## orthorhombic Pd-Pb compound PdPb4 in Ccce
r²SCAN results
cell volume per atom: 27.8 Å³ per atom

## Sn2BiSbSe5 in Cm
GGA-PBEsol results
cell volume per atom: 28.0 Å³ per atom

## BaSrCa2Sb2O in I4mm
MACE-MPA-0 (machine-learned potential) results
cell volume per atom: 29.5 Å³ per atom

## ScZrTiAl in P4/nmm
MACE-MPA-0 (machine-learned potential) results
cell volume per atom: 19.6 Å³ per atom

## triclinic RbCdInI5Br in P1
GGA-PBEsol results
cell volume per atom: 42.7 Å³ per atom

## RuPtCoAl3 in P4mm
GGA-PBEsol results
cell volume per atom: 12.9 Å³ per atom

## BeCd3S2Te2 in R3m
GGA-PBEsol results
cell volume per atom: 26.2 Å³ per atom

## Y2FeGa6 in Fm-3m
HSE results
remark: doubtful
cell volume per atom: 18.5 Å³ per atom